Computed values

Task: estimate the HSE06 on r2SCAN+rVV10 geometries result for a free-standing (0001) film of 6 cation layers cut from wurtzite (P63mc) AlN (2×2 cell, with 3 × (F⁻ added on the positive face and H⁺ added on the negative face) per 33 Å² cell) (remark: not checked against measurements; sensitive to the arrangement of H; the k-mesh can miss a band edge).
Answer: depth of the bulk conduction band minimum below the vacuum level of the positive polar face 4.62 eV and electron affinity E_vac − E_C (bulk E_C, surface with negative bound polarization charge) -0.91 eV

Task: estimate the HSE06 on r2SCAN+rVV10 geometries result for a free-standing (111) slab of nonpolar orthorhombic (Pbcn) HfO2 with 3 cation layers (indexed with a = 4.9 Å, b = 5.7 Å, c = 5.2 Å, no adsorbates) (remark: not checked against measurements; it may have no barrier to the lower form; only metastable; the k-mesh can miss a band edge).
Answer: depth of the bulk conduction band minimum below the mean vacuum level of the two faces 2.09 eV

Task: estimate the one-shot HSE06 on r2SCAN+rVV10 orbitals and geometries result for a cubic GaN (100) slab model (rock salt, Fm-3m, 8 cation layers, no substrate) (bare surfaces) (remark: not checked against measurements; the k-mesh can miss a band edge).
Answer: depth of the bulk conduction band minimum below the mean vacuum level of the two faces 3.55 eV

Q: What does r2SCAN+rVV10 give for a free-standing (-111) film of 2 cation layers cut from monoclinic (P21/c) ZrO2 (with 4 × (O replaced by 2 F) on each face per 44 Å² cell) (remark: not checked against measurements; it may have no barrier to the lower form; only metastable; the k-mesh can miss a band edge)?
A: The bulk-based electron affinity of the surface with the higher vacuum level is 5.63 eV and the depth of the bulk conduction band minimum below vacuum on the lower-vacuum-level side is 5.57 eV.

Q: What does r2SCAN+rVV10 give for a free-standing (210) slab of antipolar orthorhombic (Pbca) Hf0.5Zr0.5O2 with 5 cation layers (Miller indices referred to a 10.0 × 5.2 × 5.1 Å cell, alternating Hf and Zr planes, clean surface) (remark: not checked against measurements; the k-mesh can miss a band edge)?
A: The bulk-based electron affinity of the surface with the higher vacuum level is 1.94 eV and the depth of the bulk conduction band minimum below vacuum on the lower-vacuum-level side is 1.74 eV.

Q: What does one-shot HSE06 on r2SCAN+rVV10 orbitals and geometries give for a cubic MgO (110) slab model (rock salt, Fm-3m, 10 cation layers, no substrate) (2×2 surface unit cell, area 50 Å², H2O adsorbed on both sides, 7 on each) (remark: not checked against measurements; some molecules are loosely bound and turn easily; sensitive to the arrangement of H; the k-mesh can miss a band edge)?
A: The depth of the bulk conduction band minimum below the mean vacuum level of the two faces is 1.31 eV.

Q: What does one-shot HSE06 on r2SCAN+rVV10 orbitals and geometries give for the 6-cation-layer free-standing (001) slab of C2/m θ-Al2O3 (indexed with a = 11.8 Å, b = 2.9 Å, c = 5.6 Å, no adsorbates) (remark: not checked against measurements; it may have no barrier to the lower form; only metastable; the k-mesh can miss a band edge)?
A: The depth of the bulk conduction band minimum below the mean vacuum level of the two faces is 2.43 eV.

Q: What does one-shot HSE06 on r2SCAN+rVV10 orbitals and geometries give for a free-standing brookite TiO2(001) slab with 6 cation layers (indices referred to a 9.2 × 5.4 × 5.1 Å cell, in-plane lattice parameters optimized, as-cut areas used, clean surfaces) (remark: not checked against measurements; one-shot gaps come out too wide in this compound; the k-mesh can miss a band edge)?
A: The mean of the top- and bottom-surface EAs is 3.89 eV and the calculated band gap (counting any surface states) is 4.35 eV.

Task: estimate the one-shot HSE06 on r2SCAN+rVV10 orbitals and geometries result for a freestanding (110)-oriented cubic fluorite CeO2 (Fm-3m) film 8 cation layers thick (pristine surfaces, 2D lattice optimized, areas of the initial as-cut cell) (remark: not checked against measurements; one-shot gaps come out too wide in this compound; the k-mesh can miss a band edge).
Answer: depth of the bulk conduction band minimum below the mean vacuum level of the two faces 1.62 eV

Task: estimate the r2SCAN+rVV10 result for a free-standing (100)-cut membrane of rutile-structured SnO2 (P42/mnm) comprising 6 cationic layers (2×1 cell, with 1 × (O replaced by 2 F) on each face per 30 Å² cell) (remark: not checked against measurements; the k-mesh can miss a band edge).
Answer: depth of the bulk conduction band minimum below the mean vacuum level of the two faces 7.32 eV